Simulation summary

Crystal  System  Functional  Atomic spin population (Voronoi partitioning) [electrons]  p contribution to the site's PAW-sphere spin magnetisation [electrons]  d contribution to the site's PAW-sphere spin magnetisation [electrons]
β-Si₃N₄  Ag atom occupying a Si lattice site (Ag(Si)), charge -2, spin 1/2, about Cs symmetry, nucleus: Si with 4 N at 1.65 to 1.76 Å, 3.14 Å from the atom with the most spin, mean of 2 alike  HSE06  0.005  0.001  0.003